DFT results

* α-In2Se3-type monolayer of Ga2Se3 in its polar form, the polar form is taken with its fourfold metal below and sixfold above, doped by two symmetric gates, carriers at 300 K, atoms held fixed, steps are vacuum above minus below, each extrapolated to the plane midway between the outermost atoms: LDA (remark: not checked against measurements) electrostatic potential step at p = 10×10¹³ cm⁻² -999.6 mV, electrostatic potential step at p = 3×10¹³ cm⁻² -1148.0 mV, electrostatic potential step at p = 1×10¹³ cm⁻² -1188.5 mV, electrostatic potential difference across the undoped stack -1208.3 mV, step in electrostatic potential with 1×10¹³ excess electrons per cm² -1206.4 mV, step in electrostatic potential with 3×10¹³ excess electrons per cm² -1208.2 mV